We ran PBE+D3(BJ) on an ultrathin sheet of ordered Mo0.5W0.5S2 (C2/m) (2L) and found that its conduction band minimum below the vacuum level is 4.09 eV.

We ran DFT (PBE) on ZrTiN2O (Cc) and found that its polycrystalline shear wave velocity is 4.076 km/s and its Debye characteristic temperature from elastic data is 595.5 K.

When the barium zirconium tin oxide Ba3Zr2SnO9 (P-3m1) is calculated with MACE-MPA-0 (machine-learned potential), the shear modulus (VRH average) is 83.61 GPa, the aggregate Young's modulus Y (VRH) is 209.9 GPa, the maximum zone-centre phonon frequency ω_max of the modelled cell is 724.0 cm-1, the E_mix (ref. BaSnO3 and BaZrO3, both Pm-3m) is -13.99 meV per atom, the ν (Hill average) is 0.255 and the longitudinal wave velocity of the polycrystalline aggregate is 6.371 km/s.

We ran PET-OMat-S (machine-learned potential) on Ta4CP3 (Pm-3m) and found that its bulk modulus B_0 is 188 GPa.

When the tantalum niobium oxide TaNbO5 (P21/m) is calculated with HSE06@PBE, the calculated band gap is 4.01 eV.

When α-LiAlO2 (R-3m) is calculated with DFT (PBEsol), the static dielectric constant is 11.2.

When a (001) film of Ta2NbGe4Si2 (about 13 Å thick (on the ordered crystal's own axes), with V for the outermost Ge) is calculated with DFT (PBEsol), the calculated band gap is 0.00 eV.

When a (11-20) slab of bismuth antimonide BiSb (R3m) (slab thickness = 4.5 Å) is calculated with DFT (PBE), the average nearest-neighbour interatomic distance is 3.010 angstrom, the slab thickness d between the centres of the outermost atoms is 2.414 angstrom and the shortest interatomic distance d_min is 3.010 angstrom.

When the point defect Cl(O) (next to 1 Ta and 2 V) in tantalum vanadium oxide TaVO4 (Cmmm) (Cl doping level: 6.25%) is calculated with DFT (PBEsol), the unit-cell edge length a is 6.786 angstrom, the b-axis lattice constant is 6.627 angstrom, the cell parameter along the c axis is 3.017 angstrom, the mean distance between the dopant and its 3 nearest neighbours is 2.364 angstrom and the ΔV_atom/V_atom is 4.028 %.

When an ultrathin sheet of SiAs is calculated with DFT (PBE), the conduction band minimum below the vacuum level is 3.70 eV.

When the neutral point defect Ge(Si) (site 2 of 2) in ordered Ge0.5Si2.5N4 (I-4) (28-site supercell, all Δμ = 0 relative to the elemental phases) is calculated with DFT-LDA (remark: doubtful: it includes the strain energy of another functional's geometry), the defect formation enthalpy ΔH_f is 2.14 eV.

We ran PBE+D3(BJ) on an ultrathin sheet of cadmium chloride CdCl2 (P-4m2) (5L) and found that its conduction-band effective mass is 0.39 m_0.